First-principles data

Sb₃AuO₆ [P2/m]
functional: MACE-MPA-0 (machine-learned potential)
compression modulus: 82 GPa

Nb2RuMo [P4/mmm]
functional: PBEsol
compression modulus: 247 GPa

Mo₂Co [I4/mcm]
functional: EAM (force field)
compression modulus: 252 GPa

Ba₄Zn₂Al [R-3m]
functional: MACE-MPA-0 (machine-learned potential)
compression modulus: 19 GPa

Cs₂NaFeF₆ [Fm-3m]
functional: MACE-MPA-0 (machine-learned potential)
compression modulus: 37 GPa

Nb₂WHfO₈ [Cmmm]
functional: r2SCAN
compression modulus: 255 GPa

CoFePdNi [P2/m]
functional: PBEsol
compression modulus: 213 GPa

Fr₂SnH₆ [P-3m1]
functional: PET-MAD-S 1.6+D3(BJ) (machine-learned potential)
compression modulus: 16 GPa

Ti₆Co₅Pd [Immm]
functional: MACE-MPA-0 (machine-learned potential)
compression modulus: 157 GPa

ordered Mg₀.₂₅Cd₀.₂₅Zn₀.₂₅Hg₀.₂₅S [Pmm2], in the unit cell of MgCdZnHgSe₄
functional: PBEsol
compression modulus: 32 GPa

Cu₇Ag [Fm-3m], in the unit cell of Pd₇Ag
functional: LDA+SOC
compression modulus: 47 GPa

CoCuP [F-43m], in the unit cell of CoCuAs
functional: PBEsol
compression modulus: 96 GPa

Nb₈Fe [I4/mmm]
functional: r2SCAN
compression modulus: 185 GPa

HfIrAg [Cmcm], in the unit cell of HfIrCu
functional: SevenNet-0 (machine-learned potential)
compression modulus: 207 GPa

Co2Cu5Ni5 [C2/m]
functional: SevenNet-0 (machine-learned potential)
compression modulus: 181 GPa

BeZn6Se7 [R3m]
functional: PBEsol
compression modulus: 67 GPa

WCr2PtN [P4/mmm]
functional: MACE-MPA-0 (machine-learned potential)
compression modulus: 250 GPa

HfZrPt12In2 [I4/mmm]
functional: MACE-MPA-0 (machine-learned potential)
compression modulus: 212 GPa

CaPt3Si2 [P6/mmm], on the lattice of CaNi3Si2
functional: SevenNet-l3i5 (machine-learned potential)
compression modulus: 344 GPa

Ti3Mo2Ru5 [P4/mmm]
functional: MACE-MPA-0 (machine-learned potential)
compression modulus: 253 GPa

Sc₈ZrN₆ [R-3]
functional: PBEsol
compression modulus: 133 GPa

Si2H8NO2P [P21/c]
functional: rVV10
compression modulus: 10 GPa

Sc₂MnTiO₆ [R3]
functional: rigid-ion Morse (force field)
compression modulus: 175 GPa

TiFePt₂ [I4/mmm]
functional: PET-OMat-S (machine-learned potential)
compression modulus: 161 GPa

Sr₂OsBiO₆ [R-3]
functional: MACE-MPA-0 (machine-learned potential)
compression modulus: 123 GPa

PtSbSe [P2₁3]
functional: PET-OMAD-S (machine-learned potential)
compression modulus: 102 GPa

SrCaW2O8 [I-4]
functional: PET-MAD-S 1.6 (machine-learned potential)
compression modulus: 83 GPa

RbCuC2 [P4/mmm]
functional: r2SCAN
compression modulus: 33 GPa

Ag₂CuSnS₄ [I-42m]
functional: PET-OMat-S (machine-learned potential)
compression modulus: 59 GPa

BaNaNiF₆ [C2]
functional: MACE-MPA-0 (machine-learned potential)
remark: doubtful
compression modulus: 40 GPa

TaW₇ [Cmmm]
functional: r2SCAN
compression modulus: 305 GPa

Hf₃WCo₂Ge₃ [Amm2]
functional: SevenNet-0 (machine-learned potential)
remark: doubtful: it relaxed to a cell whose proportions differ from the given one's by over 8%
compression modulus: 173 GPa